Simulation summary

At the ωB97M-V//ωB97X-D3(BJ) level, gaseous La(OEt)3 (name: triethoxolanthanum) shows an energy of the optimised cation relative to the vertically ionised molecule of -0.92 eV and a change in anion energy upon geometry optimization from the neutral structure of -0.03 eV.
According to ωB97M-V//ωB97X-D3(BJ), gaseous Si(OMe)3(dmae) (name: (2-dimethylaminoethoxy)trimethoxysilane) has an energy of the optimised cation relative to the vertically ionised molecule of -0.87 eV.
At the ωB97M-V//ωB97X-D3(BJ) level, gaseous MnCp(CO)(N2) (name: carbonyl(cyclopentadienyl)(dinitrogen)manganese) (remark: a ground state's spin is unsure) shows an energy of the optimised cation relative to the vertically ionised molecule of -0.50 eV.
According to ωB97M-V//ωB97X-D3(BJ), gaseous Fe(cod) (name: (1,5-cyclooctadiene)iron) (remark: spin-contaminated) has an energy of the optimised cation relative to the vertically ionised molecule of -0.40 eV.
According to ωB97M-V//ωB97X-D3(BJ), gaseous Cu(MeCp)2 (name: bis(methylcyclopentadienyl)copper) (remark: a ground state's spin is unsure; spin-contaminated) has an energy of the optimised cation relative to the vertically ionised molecule of -0.41 eV.
At the ωB97M-V//ωB97X-D3(BJ) level, gaseous SbH2(NEt2) (name: (diethylamido)dihydridoantimony) (remark: the ion is at best metastable) shows an energy of the optimised cation relative to the vertically ionised molecule of -0.62 eV.